{"compound": "tetragonal BaZn4GeSi2", "space_group": "P4/mmm", "method": "HISS+SOC", "N(E) within ~0.2 eV of EF [states/eV per atom]": 0.108}